Calculated properties

initially bare Mo(100), after adsorbing 15.2 N per nm², 0.79 nm² cell by RPBE//r2SCAN+rVV10 (remark: a rebuilt layer, which a real surface needn't reach; r2SCAN+rVV10 missed its lab check on level shifts; r2SCAN+rVV10's magnetism here may be an artefact) => E$_{vac}$ − E$_{F}$ 3.79 eV, work function change upon surface modification -0.12 eV